{"formula": "wurtzite AlN", "sg": "P63mc", "case": "(10-10) surface, 16.2 Å film", "measured": "AlN (P63mc): ionisation energy = 9.5 eV (air-exposed epitaxial film, unchanged after sputter and anneal, synchrotron ARUPS)", "xc": "HSE06@PBE", "ionization energy [eV]": 6.58}
{"formula": "half-Heusler NiMnSb", "sg": "F-43m", "case": "neutral Mn-on-Ni antisite, 24-atom cell, from the pure elements", "xc": "PET-OMat-S (machine-learned potential)", "ΔEf [eV]": 1.25}
{"formula": "AlB2-type vanadium diboride", "sg": "P6/mmm", "case": "O substituting for B, substituted fraction x = 1/16", "xc": "DFT (PBE)", "N(E) within ~0.4 eV of EF [states/eV per atom]": 0.408}
{"formula": "Ag₂NaSbS₄", "sg": "I4̄2m", "case": "(100) surface, 6.1 Å slab", "xc": "HSE06@PBE", "calculated bandgap energy [eV]": 2.43}
{"formula": "Cs2NiF6", "sg": "Fm-3m", "case": "(110) surface, 6.2 Å film", "xc": "DFT (PBEsol)", "mean nearest-neighbour (NN) spacing [Å]": 2.060, "slab thickness d between the centres of the outermost atoms [Å]": 5.301, "minimum interatomic distance [Å]": 1.781}
{"formula": "PbSn₂Si", "sg": "P2₁/m", "case": "(010) surface, 6.7 Å slab", "xc": "r2SCAN meta-GGA", "N(E) within ~0.2 eV of EF [states/eV per atom]": 0.376}
{"formula": "Ga₄Cu₃Ba", "sg": "P4/mmm", "case": "neutral Cu monovacancy (5-fold site), pure-element reservoirs, 32-atom supercell", "xc": "DFT (PBE)", "ΔEf [eV]": 0.26}
{"formula": "Ti₂Hf", "case": "(100)-oriented film, approximately 7 Å thick, {111} in cubic notation, with niobium replacing the outermost titanium", "xc": "DFT (PBEsol)", "mean nearest-neighbour (NN) spacing [Å]": 2.757, "height difference Δz between the highest and lowest atoms [Å]": 5.141, "separation between a replacement atom and the closest atom in the rest of the thin film [Å]": 2.671}
{"formula": "TiPN3", "sg": "Amm2", "case": "O substituting for N (next to 1 P), 1 in 18", "xc": "DFT (PBE)", "energy of substitution [eV]": -2.87}
{"formula": "GaSc₂Zr₄Te₂", "sg": "Amm2", "xc": "r2SCAN meta-GGA", "N(E) within ~0.4 eV of EF [states/eV per atom]": 0.451, "mixing enthalpy with respect to P6̄2m Sc₆GaTe₂ and P6̄2m Zr₆GaTe₂ [meV/atom]": -18.07}
{"formula": "SnCr2SiSe6", "case": "sheet", "xc": "DFT (PBE)", "remark": "doubtful", "EA [eV]": 4.86}
{"formula": "Sb₂STe₂", "sg": "P1", "case": "neutral antisite Te on the Sb sublattice (site 3 of 6), pure-element reservoirs, 30-atom supercell", "xc": "r2SCAN+D3(BJ)", "remark": "doubtful: it includes the strain energy of another functional's geometry", "ΔEf [eV]": 1.07}